DFT results

According to r2SCAN, BiScO3 (R3c) has a me* (DOS) of 1.4 m₀, an effective conduction band density of states (300 K) of 4.3e+19 per cm³, an energy separation to the next conduction band of 0.86 eV, a hole effective mass mh* of 3.9 m₀, a mdh* of 16 m₀ and a NV (300 K) of 1.6e+21 per cm³.